First-principles data

Calculations on melt-quenched amorphous Nb₂O₅-doped TiO₂ (11.1 mol% Nb₂O₅) with DFT (r2SCAN) (remark: a learned potential made the glass) yield a static dielectric constant of 31.0.
With DFT (r2SCAN), we obtain for melt-quenched amorphous As₄₁Se₃₁Ge₂₈ (remark: a learned potential made the glass) a static dielectric constant of 13.6.
Calculations on melt-quenched amorphous La₂O₃-TiO₂-ZrO₂-Sc₂O₃ (33.1 mol% TiO₂, 23 mol% ZrO₂ and 8.6 mol% Sc₂O₃, balance La₂O₃) with DFT (r2SCAN) (remark: a learned potential made the glass) yield a static dielectric constant of 25.1.
With DFT (r2SCAN), we obtain for melt-quenched amorphous Si₀.₇₅Zr₀.₂₅O₀.₆₃N₀.₉₁ (remark: a learned potential made the glass) a static dielectric constant of 10.9.
Calculations on melt-quenched amorphous GeO₂-doped In₂O₃ (11.3 mol% GeO₂) with DFT (r2SCAN) (remark: a learned potential made the glass) yield a static dielectric constant of 17.7.
With DFT (r2SCAN), we obtain for amorphous Hf64Si36 oxide (remark: a learned potential made the glass) a static dielectric constant of 11.8.
Calculations on melt-quenched amorphous Ta₂O₅-HfO₂-SiO₂ (21.3 mol% HfO₂ and 14.8 mol% SiO₂, balance Ta₂O₅) with DFT (r2SCAN) (remark: a learned potential made the glass) yield a static dielectric constant of 14.8.
With DFT (r2SCAN), we obtain for amorphous Al67Ti26Si7 oxide (remark: a learned potential made the glass) a static dielectric constant of 11.7.
With DFT (r2SCAN), we obtain for melt-quenched amorphous ZnO-SnO₂-MgO (24 mol% SnO₂ and 18 mol% MgO, balance ZnO) (remark: a learned potential made the glass) a static dielectric constant of 13.7.
Calculations on amorphous Hf58Y30Al12 oxynitride with 43% N with DFT (r2SCAN) (remark: a learned potential made the glass) yield a static dielectric constant of 19.9.
Calculations on melt-quenched amorphous S₄₃Ge₃₇Se₁₃Sb₇ with DFT (r2SCAN) (remark: a learned potential made the glass) yield a static dielectric constant of 14.5.
Calculations on melt-quenched amorphous La₂O₃-ZrO₂-Nb₂O₅ (33.3 mol% ZrO₂ and 9.2 mol% Nb₂O₅, balance La₂O₃) with DFT (r2SCAN) (remark: a learned potential made the glass) yield a static dielectric constant of 26.2.
With DFT (r2SCAN), we obtain for melt-quenched amorphous Zr₀.₃₈Al₀.₃₇Y₀.₂₅O₁.₁₃N₀.₃₈ (remark: a learned potential made the glass) a static dielectric constant of 19.4.
Calculations on melt-quenched amorphous Se₄₇Sb₂₂Si₁₉Ge₁₂ with DFT (r2SCAN) (remark: a learned potential made the glass) yield a static dielectric constant of 13.6.
Calculations on amorphous La50Al24Zr20Hf6 oxide with DFT (r2SCAN) (remark: a learned potential made the glass) yield a static dielectric constant of 20.2.
Calculations on melt-quenched amorphous Si₀.₃₉C₀.₃₁H₀.₃ (mass density 1.987 g cm⁻³) with DFT (r2SCAN) (remark: a learned potential made the glass) yield a static dielectric constant of 6.79.
Calculations on melt-quenched amorphous PbO-doped TiO₂ (12 mol% PbO) with DFT (r2SCAN) (remark: a learned potential made the glass) yield a static dielectric constant of 29.4.
Calculations on amorphous Si72Ca17Y11 oxynitride with 33% N with DFT (r2SCAN) (remark: a learned potential made the glass) yield a static dielectric constant of 8.97.
With DFT (r2SCAN), we obtain for amorphous Al70Hf23Nb7 oxide (remark: a learned potential made the glass) a static dielectric constant of 12.1.
With DFT (r2SCAN), we obtain for amorphous Si74Sr26 oxynitride with 73% N (remark: a learned potential made the glass) a static dielectric constant of 9.71.
Calculations on melt-quenched amorphous B₂O₃-doped SiO₂ (22.7 mol% B₂O₃) with DFT (r2SCAN) (remark: a learned potential made the glass) yield a static dielectric constant of 3.61.
Calculations on melt-quenched amorphous ZnO/Al₂O₃-doped SnO₂ (11.6 mol% ZnO and 5.3 mol% Al₂O₃) with DFT (r2SCAN) (remark: a learned potential made the glass) yield a static dielectric constant of 13.4.
Calculations on amorphous Zn51Sn25In24 oxide with DFT (r2SCAN) (remark: a learned potential made the glass) yield a static dielectric constant of 13.6.
Calculations on melt-quenched amorphous Si₀.₆₆Mg₀.₂₂B₀.₁₂O₀.₈₁N₀.₆₁ with DFT (r2SCAN) (remark: a learned potential made the glass) yield a static dielectric constant of 7.19.